Computed values

| formula | functional | result |
|---|---|---|
| NH3* + O* → NH2* + OH* step on the (0001) surface of Ru | rev-vdW-DF2 | stretched N-H bond length in the TS geometry (bond breaking) 2.07 Å; H–O distance in the transition state, forming bond 0.99 Å; TS imaginary mode frequency with a frozen slab (absolute value) 85 1/cm; net Bader charge on the adsorbate in the activated complex -0.81 e; ZPE(TS) − ZPE(reactant state) -0.09 eV |
| elementary step CH3C(N)NH* → CH3C(N)N* + H* at the Al/Co-terminated (110) surface of CoAl | rev-vdW-DF2 | stretched N-H bond length in the TS geometry (bond breaking) 1.39 Å; TS imaginary mode frequency with a frozen slab (absolute value) 1027 1/cm; net Bader charge on the adsorbate in the activated complex -1.95 e; ZPE(TS) − ZPE(reactant state) -0.19 eV |
| NH2* + O* → NH* + OH* step on the (111) surface of Cu | rev-vdW-DF2 | stretched N-H bond length in the TS geometry (bond breaking) 1.33 Å; H–O distance in the transition state, forming bond 1.22 Å; TS imaginary mode frequency with a frozen slab (absolute value) 1410 1/cm; net Bader charge on the adsorbate in the activated complex -1.34 e; ZPE(TS) − ZPE(reactant state) -0.16 eV |
| NH2NH(ads) → NHNH(ads) + H(ads) on the Ni(111) surface | rev-vdW-DF2 | stretched N-H bond length in the TS geometry (bond breaking) 1.49 Å; TS imaginary mode frequency with a frozen slab (absolute value) 1224 1/cm; net Bader charge on the adsorbate in the activated complex -0.40 e; ZPE(TS) − ZPE(reactant state) -0.28 eV |